Computed values

Calculations on the reaction RuCp2 → C10H9Ru* + H* (by C-H scission; RuCp2 = bis(cyclopentadienyl)ruthenium) at a full inhibitor layer of acetylacetone (enol) (bound by Hacac → C5H7O2* + ½ H2; 2.5 per nm²), less one molecule per cell, on bare (0001) face of ruthenium (1.57 nm² cell, gas at 10 Pa) with transition-state theory on optB88-vdW//r2SCAN+rVV10 (remark: not checked against measurements; with estimated vibrations) yield an Arrhenius activation energy of the reaction from the adsorbed state at 250 °C of 0.32 eV, a log10 of the first-order rate constant for reaction of the adsorbed species, in s⁻¹, at 250 °C of 9.0, a log k_b (base 10, backward reaction, s⁻¹) at 250 °C of 10.4 and a log10 of the probability of reaction per gas-surface collision at 250 °C of -0.3. With transition-state theory on HSE06-D3(BJ)//r2SCAN+rVV10, we obtain for the reaction [C2H3O2]* + Hf(MeCp)2Me2 → Me* + [C2H3O2]Hf(MeCp)2Me (Hf(MeCp)2Me2 = dimethylbis(methylcyclopentadienyl)hafnium) at a full inhibitor layer of acetic acid (bound by AcOH + NH2* → C2H3O2* + NH3; 4.3 per nm²) on amorphous Si3N4 with surface densities of 4.3 NH2 and 4.3 NH per nm² (1.16 nm² cell, gas at 10 Pa) (remark: not checked against measurements; an unconfirmed saddle; its edge-sharing tetrahedra may be unusually reactive; one patch of a glass that a learned potential made; the slab has a lower form; with estimated vibrations) an Arrhenius activation energy of the reaction from the adsorbed state at 250 °C of 2.59 eV, a log10 of the first-order rate constant for reaction of the adsorbed species, in s⁻¹, at 250 °C of -13.6, a log k_b (base 10, backward reaction, s⁻¹) at 250 °C of -18.3 and a log10 of the probability of reaction per gas-surface collision at 250 °C of -23.6. With transition-state theory on r2SCAN+rVV10, we obtain for the reaction Mo(CO)6 → Mo(CO)5* + CO at a full inhibitor layer of (dimethylamino)trimethylsilane (bound by SiMe3(NMe2) + H* → SiC3H9* + C2H7N; 2.7 per nm²) on non-crystalline Al2O3 with 7.2 surface OH groups per square nanometer (1.11 nm² cell, gas at 10 Pa) (remark: not checked against measurements; from a constrained structure, not a true saddle; one patch of a glass that a learned potential made; the slab has a lower form; with estimated vibrations) an Arrhenius activation energy of the reaction from the adsorbed state at 250 °C of 2.11 eV, a log₁₀ of the Arrhenius prefactor for the surface reaction starting from the adsorbed state, in s⁻¹, at 250 °C of 12.3, a log10 of the first-order rate constant for reaction of the adsorbed species, in s⁻¹, at 250 °C of -8.1, a log k_b (base 10, backward reaction, s⁻¹) at 250 °C of 12.6 and a log10 of the probability of reaction per gas-surface collision at 250 °C of -19.5. With transition-state theory on rev-vdW-DF2//r2SCAN+rVV10, we obtain for the reaction HfCp(NMe2)3 → C11H22HfN3* + H* (by C-H scission; HfCp(NMe2)3 = (cyclopentadienyl)tris(dimethylamido)hafnium) at a full inhibitor layer of 3-hexyne (bound by hexyne → C6H9* + ½ H2; 3.4 per nm²) on bare W(110) (1.48 nm² cell, gas at 10 Pa) (remark: not checked against measurements; with estimated vibrations) an Arrhenius activation energy of the reaction from the adsorbed state at 250 °C of 2.57 eV, a log10 of the first-order rate constant for reaction of the adsorbed species, in s⁻¹, at 250 °C of -16.5 and a log10 of the probability of reaction per gas-surface collision at 250 °C of -29.9.